crystal, space group, theory, result
C2 Hf1 Si1, #156, GGA-PBE, lowest optical phonon at the zone centre (negative if imaginary) 31.36 cm⁻¹
Ag1 Li1 Ta2 Te6, #12, PET-OMAD-S (machine-learned potential), lowest optical phonon at the zone centre (negative if imaginary) 16.95 cm⁻¹
Al9 Nb1 Ta2, #12, PET-OMat-S (machine-learned potential), lowest optical phonon at the zone centre (negative if imaginary) 111.2 cm⁻¹
Co1 Fe1 N1, #31, PET-OMat-S (machine-learned potential), lowest optical phonon at the zone centre (negative if imaginary) 120.1 cm⁻¹
Ir1 Ru1 Sn1 Zn1, #99, PET-MAD-S 1.6 (machine-learned potential), lowest optical phonon at the zone centre (negative if imaginary) 101.8 cm⁻¹
Nb1 O4 W1, #65, LDA, lowest optical phonon at the zone centre (negative if imaginary) 125.8 cm⁻¹
Mo1 Si4 W1, #67, PET-OMAD-S (machine-learned potential), lowest optical phonon at the zone centre (negative if imaginary) 131.2 cm⁻¹
Nb1 P2 Ta1, #25, MACE-MPA-0 (machine-learned potential), lowest optical phonon at the zone centre (negative if imaginary) 79.98 cm⁻¹
Fe2 Pd1 Pt1, #47, PET-OMat-S (machine-learned potential), lowest optical phonon at the zone centre (negative if imaginary) 103.0 cm⁻¹
As2 Cd1 Fe1 Na2, #115, SevenNet-0 (machine-learned potential), lowest optical phonon at the zone centre (negative if imaginary) 41.92 cm⁻¹
Al4 Ga1 P5, #82, GGA-PBEsol, lowest optical phonon at the zone centre (negative if imaginary) 132.2 cm⁻¹
L10 NiPd, -, MEAM (force field), lowest optical phonon at the zone centre (negative if imaginary) 172.2 cm⁻¹
Li2 Nb1 O6 Ta1, #38, GGA-PBEsol, lowest optical phonon at the zone centre (negative if imaginary) 60.71 cm⁻¹; mean electronic relative permittivity 3.359; long-wavelength refractive index (mean over directions) 1.833
ZrNbCN, P3m1, PET-OMAD-S (machine-learned potential), lowest optical phonon at the zone centre (negative if imaginary) 177.3 cm⁻¹
Mo1 Se1 Te1, #31, rVV10, lowest optical phonon at the zone centre (negative if imaginary) 15.83 cm⁻¹
LuY2Ni3Sb3, P3m1, GGA-PBE, lowest optical phonon at the zone centre (negative if imaginary) 75.82 cm⁻¹
Al2 N1 P1, #156, GGA-PBEsol, lowest optical phonon at the zone centre (negative if imaginary) 147.2 cm⁻¹
Cd1 S3 Sn1, #148, GGA-PBE, lowest optical phonon at the zone centre (negative if imaginary) 31.85 cm⁻¹
Cd1 Hg1 S1 Se1, #156, GGA-PBE, lowest optical phonon at the zone centre (negative if imaginary) 29.56 cm⁻¹
Pb3Cd2S3Te2, R3m, PET-OMAD-S (machine-learned potential), lowest optical phonon at the zone centre (negative if imaginary) 32.11 cm⁻¹
Ag1 C2 K1 Mo2, #187, GGA-PBEsol, lowest optical phonon at the zone centre (negative if imaginary) 58.93 cm⁻¹
Fe1 Ni2 Pt1, #187, EAM (force field), lowest optical phonon at the zone centre (negative if imaginary) 70.28 cm⁻¹
CoPtNi, P2/m, EAM (force field), lowest optical phonon at the zone centre (negative if imaginary) 55.11 cm⁻¹
In5P2As2Sb, Imm2, MACE-MPA-0+D3(BJ) (machine-learned potential), lowest optical phonon at the zone centre (negative if imaginary) 35.72 cm⁻¹